| crystal | symmetry | case | method | remark | result |
|---|---|---|---|---|---|
| Ni3Ti-type ZrPt3 (0001) surface | - | 16.2 Å film | SG4 | - | density of states within about 0.2 eV of the Fermi level 0.426 states/eV per atom |
| BaIrGe | P213 | Cs substituting for Ba, 1 in 8 | LDA | doubtful: it includes the strain energy of another functional's geometry | substitution energy 1.96 eV |